Calculations on NaLiCdTiO4 [I-4] with HSE yield a computed smallest direct gap of 5.283 eV.